transition-state theory on r2SCAN+rVV10 predicts that the etch step (*O)3Si(OH) + HF(g) → (*O)3SiF + H2O(g) (HF replacing OH) on SiO₂ (amorphous, free surface OH: 1.4 nm⁻²) (initial coordination shell of the reacting Si: 4 O at 1.62, 1.64, 1.64 and 1.66 Å, scissile bond 1.62 Å, supercell area 1.45 nm²) (remark: this method missed its lab check on barriers; one patch of a glass that a learned potential made; one site of one small amorphous model; other bonds change too; the surface is metastable, as it has a lower form) has a log₁₀[k(25 °C)/s⁻¹] for reaction from the adsorbed complex of -7.4, a log₁₀[k(250 °C)/s⁻¹] for reaction from the adsorbed complex of 0.9 and a log₁₀[k(600 °C)/s⁻¹] for reaction from the adsorbed complex of 5.3.